Computed values

r2SCAN predicts that RbGe (P-43n) has a computed band gap of 1.43 eV.

diffusion Monte Carlo on cohesion (with LDA's fixed nodes) predicts that orthorhombic barium selenate (BaSeO4) (Pnma) has an E_coh (DMC) of 4.46 eV per atom.

r2SCAN gives the (102) surface of Mg2Ni2H5 (P4/mmm) (no spin) a WF of 3.95 eV.

r2SCAN predicts that CaZnSn (P63/mmc) has a crystal density of 4.95 g/cm³, a formation energy with respect to competing phases of 24 meV/atom, a cohesive energy (E_coh) of 2.84 eV per atom and a DOS at the Fermi level of 0.09 per eV per atom.

r2SCAN predicts that tetragonal In5 Ir1 Tb1 (P4/mmm) has a crystal density of 9.58 g/cm³ and a DOS at the Fermi level of 0.297 per eV per atom.

r2SCANh gives rhombohedral F16 Mn7 (R-3) an Eg (r2SCANh) of 1.64 eV and a difference between the direct and fundamental band gaps (r2SCANh) of 0.00 eV.

r2SCAN+DMFT at 600 K with a fixed double counting gives 1T-vanadium(IV) sulfide a magnetic-ion contribution to the states at the poorer edge of the DMFT gap (0 if there is no gap or a wide band sets it) of 0.00 %.

r2SCAN+rVV10 gives rhombohedral Ca1 Pb2 Sb2 (R-3m) a crystal density of 7.08 g/cm³, a formation energy with respect to competing phases of -43 meV/atom, a cohesive energy (E_coh) of 3.30 eV per atom and a DOS at the Fermi level of 0.04 per eV per atom.